{"compound": "tetragonal LiSmMnO4", "space_group": "#107", "method": "r²SCAN", "remark": "4f moments left out", "largest atomic moment [μB]": 2.30, "magnetisation [T]": 0.00, "lead of parallel spins over the best other order [meV per magnetic atom]": -6}
{"compound": "tetragonal Li2Be(CN2)2", "space_group": "#132", "method": "HSE06", "remark": "without LO-TO splitting", "top optical phonon [cm-1]": 2308}